- wurtzite ZnS(11-20) slab, d_slab = 5.8 Å: PBE+D3(BJ) electron affinity 3.52 eV; vs expt.: ZnS (cubic, F-43m): electron affinity 3.9 eV (298 K)
- Tl2TiF6(11-20) slab (space group P-3m1, trigonal), d_slab = 11.8 Å: PBEsol+U electron affinity 3.52 eV